- TlAg2AlF6 (space group R-3): r²SCAN hole mass (in the ab plane) 11 m_e, hole mass (along c) 2.9 m_e
- Cl<sub>8</sub>MnPb<sub>3</sub> (space group No. 21): r2SCAN+U+rVV10 mean Bader charge (Pb) 1.34 e, mean Bader charge (Mn) 1.45 e, mean Bader charge (Cl) -0.68 e
- monoclinic BaCaB<sub>2</sub>O<sub>5</sub> (space group P2<sub>1</sub>/c): r2SCAN with spin–orbit coupling r2SCAN gap with the coupling 5.18 eV
- BaZrF6 (space group R-3): r²SCAN formation energy -4.14 eV/atom
- C<sub>4</sub>H<sub>12</sub>Cu<sub>3</sub>Mo<sub>2</sub>N<sub>2</sub>O<sub>10</sub> (space group No. 2): r2SCAN+U+rVV10 elastic constant (C44) 30.1 GPa, elastic constant (C55) 25.9 GPa, elastic constant (C66) 29.2 GPa, elastic constant (C14) -1.5 GPa, elastic constant (C15) 10.3 GPa, elastic constant (C16) -6.1 GPa
- CoGa<sub>3</sub>Ni (space group No. 74): r²SCAN volume 13.5 Å³/atom
- InPt<sub>4</sub>Sn<sub>3</sub>Y<sub>2</sub> (space group No. 115): r²SCAN volume 21.7 Å³/atom
- HfPdZn<sub>4</sub> (space group No. 191): r²SCAN mean Bader charge (Hf) 1.54 e, mean Bader charge (Pd) -0.80 e, mean Bader charge (Zn) -0.18 e